Task: estimate the GGA-PBEsol result for TaNb₃O₈ (Cmmm) (+1% [001] uniaxial strain, lateral dimensions fixed).
Answer: mean density of states in a window of roughly ±0.4 eV centred on EF 0.477 states/eV per atom, strain energy Es 1.287 meV/atom and uniaxial stress σ (positive in tension) 3.464 GPa

Task: estimate the mBJ result for InGa2Al3N6 (P3m1) (-3% uniaxial strain along [0001]).
Answer: electron band mass 0.38 m_0